First-principles data

the gas-phase dissociative electron attachment e⁻ + GeCl3(NHMe) → GeCl2(NHMe)⁻ + Cl was studied in PBE0-D3(BJ)//ωB97X-D3(BJ) (remark: not checked against measurements), where its thermodynamic threshold energy at 0 K equals 0.82 eV.
Within r²SCAN-D4//ωB97X-D3(BJ), the gas-phase dissociative electron attachment e⁻ + TiF4(CO) → TiF3(CO)⁻ + F (remark: not checked against measurements) is found to have a thermodynamic threshold energy at 0 K of 3.49 eV.
Within B2GP-PLYP-D3(BJ)//ωB97X-D3(BJ), dissociative ionization of gas-phase InCl(NH2)2 by electron impact to give In(NH2)2⁺ + Cl + 2e⁻ (remark: not checked against measurements) is found to have a thermodynamic threshold energy at 0 K of 10.66 eV.
Within PBE0-D3(BJ)//ωB97X-D3(BJ), dissociative electron capture by gaseous AsCl2(NCO) to form the AsCl2⁻ anion and neutral NCO (remark: not checked against measurements; a ground state's spin is unsure) is found to have a thermodynamic threshold energy at 0 K of 1.56 eV.
Within CCSD(T)//ωB97X-D3(BJ), dissociative ionization of gas-phase IrO2Cl by electron impact to give IrOCl⁺ + O + 2e⁻ (remark: not checked against measurements; some of this molecule's thresholds have a large triples correction) is found to have a thermodynamic threshold energy at 0 K of 14.99 eV.
the gas-phase ion-pair formation e⁻ + SnH3(OSiMe3) → SnH2(OSiMe3)⁺ (rearranged) + H⁻ + e⁻ was studied in B2GP-PLYP-D3(BJ)//ωB97X-D3(BJ) (remark: not checked against measurements), where its thermodynamic threshold energy at 0 K equals 8.90 eV.
Within ωB97M-V//ωB97X-D3(BJ), the gas-phase dissociative ionization e⁻ + Co(MeCp)(CO) → Co(MeCp)⁺ + CO + 2 e⁻ (remark: not checked against measurements) is found to have a thermodynamic threshold energy at 0 K of 8.37 eV.
the gas-phase dissociative ionization e⁻ + tmeda → CH3NCH2CH2N(CH3)2 + CH3⁺ + 2 e⁻ (parent molecule: tetramethylethylenediamine) was studied in CCSD(T)//ωB97X-D3(BJ), where its thermodynamic threshold energy at 0 K equals 13.08 eV.
Within PBE0-D3(BJ)//ωB97X-D3(BJ), the gas-phase ion-pair formation e⁻ + Mg(CF3)Cl → Mg(CF3)⁺ + Cl⁻ + e⁻ (remark: not checked against measurements) is found to have a thermodynamic threshold energy at 0 K of 8.64 eV.
the gas-phase dissociative electron attachment e⁻ + V(OMe)4 → V(OMe)3 + OCH3⁻ was studied in ωB97M-V//ωB97X-D3(BJ) (remark: not checked against measurements), where its thermodynamic threshold energy at 0 K equals 1.90 eV.
dissociative ionization of gas-phase SnHI3 by electron impact to give SnHI2⁺ + I + 2e⁻ was studied in r²SCAN-D4//ωB97X-D3(BJ) (remark: not checked against measurements), where its thermodynamic threshold energy at 0 K equals 10.06 eV.
the gas-phase dissociative electron attachment e⁻ + SnCl4(NH3) → SnCl3(NH3)⁻ (as loosely held pieces) + Cl was studied in B2GP-PLYP-D3(BJ)//ωB97X-D3(BJ) (remark: not checked against measurements), where its thermodynamic threshold energy at 0 K equals -0.29 eV.